Simulation summary

Task: estimate the B3LYP-D4/C-PCM result for the fourth transition state in the aqueous cleavage of the Si-O bond of Si(OH)2-O in the ring Si(OH)2O(SiH2O)4 (a cluster model of SiO2) by water (3 further explicit waters, in pure water, associative path; at this point: Si-O breaks).
Answer: Si–O distance to the leaving group 2.218 Å and absolute value of the imaginary frequency 123 1/cm

Task: estimate the PBEsol result for layered hexagonal (held flat) AlN with Zn on 8.33% of the cation sites and Ta on 4.17% of the cation sites (stress-free, one quasi-random Al42Zn4Ta2N48 cell) (remark: not checked against measurements).
Answer: energy difference from the wurtzite phase, E − E_wurtzite 177.4 meV per formula unit

Task: estimate the r2SCAN+rVV10 result for CF3COOH adsorbed on Si(100)-(2×1), with one H on each dimer atom (coverage 0.85 per nm², intact) (remark: at best metastable, as a reacted form is lower in r2SCAN+rVV10).
Answer: distortion energy of the surface on adsorption 0.03 eV, ΔE_def of the adsorbate 0.03 eV, interaction term of the adsorption energy, with adsorbate and surface in their deformed geometries -0.40 eV and non-local van der Waals contribution to the adsorption energy -0.22 eV

Task: estimate the r2SCAN result for an O atom (bonded to 1 Ga and 2 Zn; 3.02 Å from the defect) at an O vacancy (charge +2; the missing O was bonded to 2 Ga and 1 Zn; nearest metals Zn at 2.6 Å, Ga at 3.0 Å, Zn at 3.1 Å, Ga at 3.1 Å and In at 3.1 Å) in non-crystalline In–Ga–Zn oxide with [In]:[Ga]:[Zn] = 1:1:4 (remark: such values missed their lab check; a learned potential made the glass; includes a lasting rearrangement of the glass).
Answer: ¹⁷O quadrupole coupling constant (C_Q) 5.06 MHz and ηQ 0.48

Task: estimate the r2SCAN on r2SCAN+rVV10 geometries result for the reaction Hf-O + H2O → Hf-OH + H-O of one molecule with one Hf-O bond in a-HfO2 (lowest found in a search over such bonds) (remark: barely checked against measurements; a learned potential made the glass; probably about 0.2 eV too low, to judge by coupled cluster on molecules; the search is unsure in glasses with a metal; the molecule may have easier ways to react; the attacked bond doesn't fully break).
Answer: transition-state energy relative to the gas-phase molecule and pristine glass -0.82 eV

Q: What does PBEsol give for the perovskite compound SrSnO3 ((001) film at +3% biaxial strain, space group Pnma, pseudocubic axes a ≤ b) (remark: the same calculation in r2SCAN+rVV10 missed its lab check; r2SCAN+rVV10 missed a lab check of how strain shifts anatase's soft mode)?
A: The soft phonon frequency for polarization along a is 139 1/cm, the soft-mode frequency along the b axis is 139 1/cm, the ω_soft (E ∥ c) is 126 1/cm, the soft-mode fraction of the ionic dielectric constant along a is 0.17, the soft-mode dielectric strength normalised to the sum over all polar phonons (E ∥ b) is 0.17 and the soft-mode share of the c-axis lattice permittivity is 0.45.

Q: What does r2SCAN+rVV10 give for tetrakis(dimethylamido)titanium adsorbed on a full inhibitor layer of acetic acid (bound by AcOH → C2H3O2* + ½ H2; 7.6 per nm²) on clean ruthenium (0001) surface (1.57 nm² cell) (remark: not checked against measurements)?
A: The adsorption energy for molecular (undissociated) adsorption, negative if favourable is -0.56 eV.

Task: estimate the LAK on r2SCAN geometries result for an H atom (neighbours Ga at 1.69 Å (which has 3 O), In at 1.92 Å (4 O); nearest O at 2.68 and 2.74 Å) at an O vacancy holding one H (charge -1; as H on metal; the missing O was bonded to 3 In and 1 Ga; nearest metals Zn at 1.4 Å, In at 1.8 Å, In at 2.3 Å, Ga at 3.0 Å and Ga at 3.5 Å) in low-density non-crystalline InGaZnO4 (mass density 5.53 g/cm³) (remark: such values missed their lab check, which had only other elements; a learned potential made the glass; metals trap two of the electrons, and in HSE06 such forms are almost never as stable as charge +1; includes a lasting rearrangement of the glass).
Answer: ²H C_Q 0.064 MHz and ηQ 0.36

Q: What does rev-vdW-DF2 with spin-orbit coupling give for a MoSSe monolayer stacked on a MoSe2 monolayer in the AbA CaC configuration with its S-Mo-Se planes running upward (sites lettered from the bottom, anions in capitals, strained to a common lattice) (remark: not checked against measurements)?
A: The valence-band maximum (VBM) at K vs. vacuum above the slab is -4.705 eV, the fraction of the VBM state localized on layer 1 from the bottom is 99 %, the fraction of the VBM state localized on layer 2 from the bottom is 1 %, the E_CBM at K w.r.t. the vacuum above the top surface is -4.005 eV, the fraction of the CBM state localized on layer 1 from the bottom is 0.00 % and the fraction of the CBM state localized on layer 2 from the bottom is 100 %.

Task: estimate the HSE06 result for three-coordinated Si bonded to one Ge, one O and one Si near the interface of HfO2/SiO2 on Si0.75Ge0.25(001) biaxially strained to Si (0.6 Å into the Si0.75Ge0.25 from interface 1, the upper (001) face of Si0.75Ge0.25 against SiO2, total charge -1, reaction: Si-H → H in one of that atom's back bonds) (remark: one path at one site in one model; the end is hardly a minimum; a carrier stays in the bands, so the reacting atoms have another charge; this method missed its lab check).
Answer: barrier height for the reverse reaction 0.03 eV and reaction energy, ΔE 2.19 eV

Q: What does HSE06 on r2SCAN+rVV10 geometries give for the antipolar Pbca phase of Hf0.5Zr0.5O2 with Y and P substituted on 9.38% and 9.38% of the cation sites, respectively (stress-free, one quasi-random Hf13Zr13Y3P3O64 cell) (remark: not checked against measurements; a more distorted form of the stress-free monoclinic phase is lower)?
A: The E − E_mono is 53.5 meV per formula unit.

Task: estimate the r2SCAN-D4//ωB97X-D3(BJ) result for gaseous CrO2Cl⁻ (triplet, anion of: chlorodioxochromium) (remark: the singlet is spin-contaminated, so the true gap is probably about twice this).
Answer: E(singlet) − E(triplet) 0.22 eV

Task: estimate the B2GP-PLYP-D3(BJ)//ωB97X-D3(BJ) result for the gas-phase dissociative electron attachment e⁻ + TiEt → Ti + C2H5⁻ (remark: not checked against measurements; a ground state's spin is unsure).
Answer: 0 K thermochemical threshold energy 2.08 eV

Q: What does ωB97M-V/SMD//B3LYP-D4 with 12 explicit outer waters and a learned potential's vibrations give for the aqueous conversion of [TaO(OH)4(H2O)]⁻ (octahedral, singlet) to [Ta(OH)6]⁻ (octahedral, singlet) (balanced by liquid water) (remark: not checked against measurements; unsure by about 10 kJ/mol)?
A: The standard Gibbs energy change (ΔG°, 25 °C) is 18.0 kJ mol⁻¹.

Q: What does transition-state theory on r2SCAN+rVV10 (no better than guessing on published processes) give for the initial uptake of tricarbonyl(1,3-cyclohexadiene)ruthenium with no inhibitor on clean TiN(100) vs. amorphous Si3N4 (4.3 NH2/nm², 4.3 NH/nm²) (precursor at 10 Pa) (remark: this method missed its lab check on sticking probabilities; first steps on ideal surfaces, not a film's selectivity; one patch of a glass that a learned potential made; the slab has a lower form; this approach missed its lab check on selectivity; uptake on TiN(100) may be too high)?
A: The log₁₀ of the uptake selectivity ratio, TiN(100) over Si3N4, at 150 °C is 14.9.

Q: What does LC-ωPBE-D3(BJ)/SMD//B3LYP-D4 with no outer waters give for the aqueous equilibrium [Ge(OH)6]²⁻ + C2H4O2 ⇌ [Ge(C2H3O2)(OH)5]²⁻ + H2O (ligand, in any protonation state: acetate) (remark: not checked against measurements, and ωB97M-V/SMD's mean absolute error on binding constants is 8.1 log units)?
A: The base-10 logarithm of the equilibrium constant at 25 °C is 6.9.